{"compound": "wurtzite AlN", "system": "oxygen interstitial defect, charge -1, spin 1/2, about Cs symmetry, nucleus: N with 4 Al at 1.77 to 2.05 Å and 1 O at 2.03 Å, with the most spin", "method": "r²SCAN on HSE06 geometries", "remark": "this charge is never the stable one; in a test radical the isotropic part was over 25% off the all-electron value", "a_iso(¹⁴N) [MHz]": 39.8, "dipolar hyperfine coupling T of ¹⁴N (A∥ = A_iso + 2T) [MHz]": 32.3}
{"compound": "substitutional CH on the N site in a freestanding h-BN monolayer", "method": "HSE06", "remark": "such sites, shapes and spins missed their lab check", "μ_spin, net, at charge 0 [μB]": 0.0}
{"compound": "aqueous-phase [Sn(C₂H₆O₇P₂)(OH)₂(H₂O)₂]", "system": "octahedral, singlet, ligand bound by 2 phosphoryl O, protonated at alcohol O and phosphoryl O ×2; ligand, in any protonation state: 1-hydroxyethane-1,1-diphosphonate", "method": "B3LYP-D4/C-PCM with no outer waters", "maximum harmonic vibrational wavenumber [1/cm]": 3778}
{"compound": "α-cristobalite SiO₂(101) surface with 4.9 NH₂/nm²", "system": "band of the symmetric N-H stretch of weakly hydrogen-bonded NH2 bonded to Si (the higher in wavenumber of 2 such; 2 modes per cell) at the reacting site before the step N-H* + Hf(NEtMe)4 → N-Hf(NEtMe)3* + HNEtMe, simulation cell of 1.6 nm²", "method": "PBEsol", "remark": "not checked against measurements; one of several forms of this termination; rough, from few k-points", "infrared intensity per cell, sum of the two in-plane polarizations [km/mol]": 650}
{"compound": "amorphous Si₃N₄ surface with 4.3 NH₂ nm⁻² and 4.3 NH nm⁻²", "system": "reaction C2H5S2* + H* → ethanedithiol at a full inhibitor layer of 1,2-ethanedithiol (bound by ethanedithiol + NH2* → C2H5S2* + NH3; 3.4 per nm²), supercell area of 1.16 nm²", "method": "transition-state theory on HSE06-D3(BJ)//r²SCAN+rVV10", "remark": "r2SCAN+rVV10 missed its lab check on layers' densities and losses; a lower path may exist; its edge-sharing tetrahedra may be unusually reactive; one patch of a glass that a learned potential made; the products lie above the transition state; the reference surface relaxed to a lower form; the slab has a lower form; with estimated vibrations", "250 °C rate constant in the forward direction, as log10(k/s⁻¹)": -10.6}
{"compound": "zirconium aluminum antimonide (Zr₅AlSb₃)", "space_group": "P6₃/mcm, #193", "system": "crystal structure from r2SCAN", "method": "HSE06", "⟨v_F⟩ [×10⁵ m/s]": 3.83}
{"compound": "thermal atomic layer deposition of NiAl by sequential pulses of Ni(CO)₄ and AlH₃(N(CH₃)₃) on the Al/Ni-terminated NiAl(110) surface", "system": "doses: 10 Pa for 2 s then 100 Pa for 10 s, with 5 s purges", "method": "a mean-field microkinetic model on optB88-vdW//rev-vdW-DF2 (worse than guessing on published processes)", "remark": "this model missed its lab check; growth from the precursor alone may be false; the model has no sink for the precursor's carbon, so any that stays limits growth; unlimited, CVD-like growth from an endless supply of gas, off the film's composition; the amount may depend on the film's assumed reach; the co-reactant alone keeps depositing its own metal; the precursor alone deposits more if its residues can form a compound", "net GPC (Al, 300 °C) [atoms/nm²]": 1.2e+07, "net GPC (Ni, 300 °C) [atoms/nm²]": 3500, "net GPC (Al, 400 °C) [atoms/nm²]": 1.1e+07, "net GPC (Ni, 400 °C) [atoms/nm²]": 1500}
{"compound": "monoclinic HfO₂", "system": "iridium interstitial defect, charge +1, atom: Ir with 4 O at 2.05 to 2.06 Å and 2 Hf at 2.54 Å, part of the defect", "method": "r²SCAN", "net Bader charge on Ir in the ground state [e]": 0.40}
{"compound": "the reaction CH2NH2* → CH2* + NH2* on Ru(10-15)", "method": "RPBE//rev-vdW-DF2", "activation energy (E_a) relative to the adsorbed reactant state [eV]": 1.07}
{"compound": "interstitial hydrogen in amorphous indium gallium zinc oxide (In:Ga:Zn = 2:1:1)", "system": "mean over 7 sites with 2 In around the site, Fermi level at the conduction band minimum, against ½H2", "method": "HSE06", "remark": "a learned potential made the glass; not checked against measurements", "E_form at charge -1 (only hydride sites included at charge -1) [eV]": 1.18}
{"compound": "SiHI₂ on CoSi₂(111) with Si termination and an I precoverage of 6.3 per nm²", "system": "A = 1.12 nm²", "method": "rev-vdW-DF2", "remark": "this method missed its lab check on clean surfaces", "formation energy referenced to gas-phase HI, SiH₄ and H₂ [eV]": -1.64}
{"compound": "the gas-phase dissociative electron attachment e⁻ + InCl3(PH3) → InCl2(PH3) + Cl⁻", "method": "PBE0-D3(BJ)//ωB97X-D3(BJ)", "remark": "not checked against measurements", "thermochemical reaction threshold ΔE(0 K) [eV]": 0.33}
{"compound": "SiMe3Cl adsorbed on bare monoclinic ZrO2(-111)", "system": "coverage 0.75 per nm², intact", "method": "RPA+rSE@PBEsol//r²SCAN+rVV10", "remark": "not checked against measurements; at best metastable, as a reacted form is lower in r2SCAN+rVV10", "ΔE_ads (negative means binding) [eV]": -0.85}
{"compound": "isolated system of one neutral sulfur atom and one neutral cesium atom", "system": "lowest state found, impact parameter b = 0, vs. E_cm", "method": "scalar-relativistic LDA", "remark": "not checked against measurements", "minimum approach distance at an energy of 1000 eV [angstrom]": 0.583, "minimum approach distance at an energy of 3000 eV [angstrom]": 0.3928}
{"compound": "interstitially incorporated H close to where the SiO₂ film meets the 4H-SiC(11̄00) substrate", "system": "2.9 Å into the 4H-SiC from interface 1, bonded to 1 C + 1 Si at charge +1, bonded to 3 Si at charge -1", "method": "HSE06", "remark": "one site in one model; this method missed its lab check", "one third of the trace of the 29Si hyperfine tensor A, atom with the most spin, charge state 0 [MHz]": -367.7}
{"compound": "zinc-blende InP", "space_group": "F-43m", "system": "vacancy of In next to a vacancy of P, charge +1, spin 1/2, about Cs symmetry, nucleus: P with 4 In at 2.56 Å, 4.09 Å from the atom with the most spin, mean of 2 alike", "method": "HSE06", "remark": "the isotropic part lacks core polarization", "³¹P principal hyperfine coupling constant (smallest in magnitude) [MHz]": 10.5, "³¹P A-tensor principal component of second-largest magnitude [MHz]": 11.1, "³¹P principal hyperfine coupling constant (largest in magnitude) [MHz]": 60.2}
{"compound": "protolytic elimination of HF from RuOF₄ + HCl to form RuOClF₃ in the gas phase", "method": "transition-state theory with Eckart tunneling on r²SCAN-D4//ωB97X-D3(BJ)", "remark": "the same calculation in ωB97M-V missed its lab check on rates; part of the path wasn't followed, so the barrier may be higher", "log₁₀ of the second-order rate constant (cm³ molecule⁻¹ s⁻¹) in the infinite-pressure limit at 100 °C": -16.5, "log₁₀ of the second-order rate constant (cm³ molecule⁻¹ s⁻¹) in the infinite-pressure limit at 200 °C": -15.8, "log₁₀ of the second-order rate constant (cm³ molecule⁻¹ s⁻¹) in the infinite-pressure limit at 300 °C": -15.2, "log₁₀ of the second-order rate constant (cm³ molecule⁻¹ s⁻¹) in the infinite-pressure limit at 400 °C": -14.8}
{"compound": "the aqueous cleavage of the Si-N bond of Si(NHSiH3)2F-NHSiH3 (a cluster model of silicon nitride) by HO2⁻ (keeping its O-O bond)", "system": "3 further explicit waters, etchant at 1 mol/L, associative path", "method": "ωB97M-V/SMD//B3LYP-D4", "remark": "this method missed its lab check; ωB97M-V's Si-N barriers are far below those from measured etch rates", "Gibbs energy of activation at 25 °C taken as the largest increase from the reactants or any preceding minimum [kJ mol⁻¹]": 39.9, "base-10 logarithm of the per-bond Eyring rate in s⁻¹ at 25 °C and an etchant concentration of 1 mol L⁻¹": 5.8}
{"compound": "an isolated pair of neutral Ga and Pb atoms", "system": "lowest electronic state found, positive if the Pb end is positive", "method": "scalar-relativistic r²SCAN", "dipole moment function μ(R) at R = 2.4 Å [D]": 0.06}
{"compound": "formation of Rh(SiH₃)₂Cl(CO) from RhCl(CO) and Si₂H₆ by gas-phase oxidative addition", "method": "ωB97M-V on a saddle from the learned potential OrbMol-v2", "remark": "not checked against measurements; DFT didn't confirm this saddle", "transition-state electronic energy relative to the separated reactants (triplet path, step 2 of 2) [kJ/mol]": -35.8}
{"compound": "Cu", "space_group": "Fm3̄m, #225", "system": "relaxed [111] tensile loading at a fixed hydrostatic pressure of 8 GPa, with the pressurized crystal as the stress and strain reference", "method": "PBEsol", "remark": "not checked against measurements; in r2SCAN an instability sets in before the peak", "ideal tensile strength σ_ideal at the first Cauchy stress maximum [GPa]": 33.2, "engineering strain corresponding to the ideal tensile strength [%]": 25}
{"compound": "oxygen vacancy, amorphous InGaZnO₄, 3 K/ps cooling", "system": "site-averaged, E_F at the CBM, relative to ½O₂", "method": "r²SCAN", "remark": "a learned potential made the glass; not checked against measurements; some of its traps are shallow in r2SCAN, and may ionise in a larger cell", "defect formation energy E^f[X^q] for q = 0 [eV]": 3.68}
{"compound": "gas-phase reaction GaMe2I → GaMeI + Me", "method": "PBE0-D3(BJ)", "remark": "not checked against measurements", "enthalpy of bond dissociation at 298 K [kJ mol⁻¹]": 296.6, "reaction entropy at 298 K and 1 bar [J/(mol K)]": 157}
{"compound": "Si-I", "system": "substitutional manganese impurity, ground-state configuration in each charge state", "method": "r²SCAN", "remark": "one charge would lose its carrier to a band", "(2-/-) defect level above the top of the valence band [eV]": 0.90, "pressure coefficient of ε(-1/-2) − E_V [meV/GPa]": 7, "pressure coefficient of the energy separation from the (-1/-2) level up to the CBM [meV/GPa]": -25}
{"compound": "polar dissociation of an isolated W(CO)₄(PF₃) molecule to W(CO)₄⁺ and PF₃⁻ by electron impact", "method": "r²SCAN-D4//ωB97X-D3(BJ)", "remark": "not checked against measurements", "thermochemical reaction threshold ΔE(0 K) [eV]": 10.36}
{"compound": "rupture of the In–P bond of In(OH)₂(H₂O)-PH₂ (a molecular model of InP) on attack by acetic acid in water", "system": "microsolvated by 3 extra waters, 1 mol/L etchant, metal binds the entering ligand first", "method": "PBE0-D3(BJ)/SMD//B3LYP-D4", "remark": "this method missed its lab check; the change with temperature is unreliable; the metal has fewer neighbors than in many solids, so may react far more easily than its film; the metal may hold too few waters; ωB97M-V's barriers on metals are below measured ones", "base-10 logarithm of the per-bond Eyring rate in s⁻¹ at 80 °C and an etchant concentration of 1 mol L⁻¹": -0.5}
{"compound": "amorphous oxide of In and Ga in the atomic ratio 3:1", "system": "H atom (of a hydroxyl; nearest O at 0.982 and 1.81 Å; its O has In at 2.10 Å (which has 5 O), In at 2.24 Å (6 O)) at interstitial H (charge -1; as a hydroxyl; nearest metals In at 2.5 Å, In at 2.5 Å, In at 2.8 Å, In at 3.0 Å and In at 3.1 Å)", "method": "r²SCAN", "remark": "such values missed their lab check, which had only other elements; a learned potential made the glass; it may ionize in a larger cell; metals trap two of the electrons, and in HSE06 such forms are almost never as stable as charge +1; includes a lasting rearrangement of the glass", "C_Q(²H) [MHz]": 0.238, "asymmetry parameter η of the electric field gradient tensor": 0.11}
{"compound": "W on Mo's site beside an adatom of H in free-standing monolayer 2H-MoSe2", "method": "HSE06", "remark": "the same atoms are lower as another defect; not checked against measurements", "binding energy (positive means attraction) for neutral pair from neutral constituents [eV]": 0.00}
{"compound": "cyclo[CH(SiCl)CHCHCHCH] adsorbed on Si-terminated ZrSi2(021) (axes c < a < b)", "method": "rev-vdW-DF2", "net Bader charge of the adsorbate [e]": -1.20, "adsorption-induced work function change at a coverage of one adsorbate per 0.92 nm² [eV]": -0.50, "harmonic ν_max of the adsorbate [1/cm]": 3111}
{"compound": "[PtCl(H₂O)₃]⁺(aq) + Cl⁻(aq) ⇌ [PtCl₂(H₂O)₂](aq) + H₂O", "method": "ωB97M-V/SMD//B3LYP-D4 with no outer waters", "remark": "this method missed its lab check; the method's mean absolute error on like measurements is 8.1 log units", "common logarithm of the equilibrium binding constant at 25 °C": 14.6, "standard reaction Gibbs energy at 25 °C [kJ mol⁻¹]": -83.4}
{"compound": "hydroxylated α-Al₂O₃(0001) slab bearing 15.3 bridging OH per square nanometer of surface", "system": "band of the antisymmetric C-H stretch of CH3 bonded to C (4 modes per cell) at the reacting site after the step O-H* + Hf(MeCp)2Me(OMe) → O-Hf(MeCp)2(OMe)* + CH4, simulation cell of 1.4 nm²", "method": "r²SCAN+rVV10", "remark": "the product may have lower forms", "mean bond distance of the stretching bonds [angstrom]": 1.094, "k_∥ (Cartesian, interatomic, along the bond) [eV/Å²]": 29.3}
{"compound": "Al(CH₃)Br₂* → Al(CH₃)Br* + Br* on Mo(111)", "method": "rev-vdW-DF2", "remark": "this method puts whole depositions too far uphill", "reaction energy E_rxn, non-interacting separate adsorbates [eV]": -0.33}